formula  system  theory  nearest-neighbour S–Si distance, charge state -4 [Å]  sulfur displacement from the lattice site in the -4 charge state [Å]
α-trisilicon tetranitride  S at the N position, on the 6c site with 3 Si neighbours at a mean 1.73 Å  DD-RSH-CAM  2.33  2.11